First-principles data

Task: estimate the GGA-PBEsol result for MnGeTe2 (space group Pmmm).
Answer: mean atomic volume 24 Å3/atom

Task: estimate the GGA-PBE result for Ru2NbN2 (space group R3m) (remark: doubtful: the cell's symmetry or starting geometry may have kept it from a lower structure).
Answer: mean atomic volume 12 Å3/atom